Simulation summary

Q: What does r2SCAN give for a Ga vacancy paired with a substitutional Be impurity at the Ga site in GaAs (charge state -1, Cs symmetry) (remark: the ground state's spin is unsure)?
A: The mean bond length d_Be–As from the defect Be to its 4 nearest As atoms (64-atom host supercell, 1×1×1 k-mesh) is 2.289 Å and the total spin magnetic moment is 3 μB.